Sc$_{4}$CON$_{2}$ in I4/mmm
functional: DFT-r2SCAN
field gradient Vzz (N): 0.19 ×10²¹ V/m²
field gradient's asymmetry (N): 0.00
quadrupole coupling size (N): 0.093 MHz
highest NQR line (N): 0.070 MHz

Ca$_{2}$Pd$_{2}$Ag in Immm
functional: DFT-r2SCAN
field gradient Vzz (Ca): -1.84 ×10²¹ V/m²
field gradient's asymmetry (Ca): 0.97
quadrupole coupling size (Ca): 1.82 MHz
highest NQR line (Ca): 0.350 MHz
field gradient Vzz (Ag): 10.6 ×10²¹ V/m²
field gradient's asymmetry (Ag): 0.87

Sc$_{3}$MnPd$_{12}$ in P4/mmm
functional: DFT-r2SCAN
field gradient Vzz (Mn): -0.12 ×10²¹ V/m²
field gradient's asymmetry (Mn): 0.00
quadrupole coupling size (Mn): 0.926 MHz
highest NQR line (Mn): 0.278 MHz

RbAm2Cl8 in C2/m
functional: r2SCAN+rVV10
field gradient Vzz (Rb): 1.41 ×10²¹ V/m²
field gradient's asymmetry (Rb): 0.66
quadrupole coupling size (Rb): 4.56 MHz
highest NQR line (Rb): 2.44 MHz

ThGeO$_{4}$ in I4$_{1}$/amd
functional: DFT-r2SCAN
field gradient Vzz (Th): 0.28 ×10²¹ V/m²
field gradient's asymmetry (Th): 0.00
quadrupole coupling size (Th): 21.4 MHz
highest NQR line (Th): 6.42 MHz
field gradient Vzz (Ge): -5.65 ×10²¹ V/m²
field gradient's asymmetry (Ge): 0.00

MgAgAl$_{2}$ in Cmcm
functional: DFT-r2SCAN
field gradient Vzz (Mg): 1.47 ×10²¹ V/m²
field gradient's asymmetry (Mg): 0.85
quadrupole coupling size (Mg): 7.07 MHz
highest NQR line (Mg): 1.92 MHz
field gradient Vzz (Ag): -2.79 ×10²¹ V/m²
field gradient's asymmetry (Ag): 0.42

Cu$_{3}$Al in Pnma
functional: DFT-r2SCAN
field gradient Vzz (Al): -0.29 ×10²¹ V/m²
field gradient's asymmetry (Al): 0.80
quadrupole coupling size (Al): 1.04 MHz
highest NQR line (Al): 0.284 MHz

Ba$_{2}$AuZnN in P2$_{1}$/m
functional: r2SCAN+rVV10
field gradient Vzz (Zn): -13.6 ×10²¹ V/m²
field gradient's asymmetry (Zn): 0.70
quadrupole coupling size (Zn): 40.1 MHz
highest NQR line (Zn): 11.1 MHz
field gradient Vzz (N): 1.88 ×10²¹ V/m²
field gradient's asymmetry (N): 0.30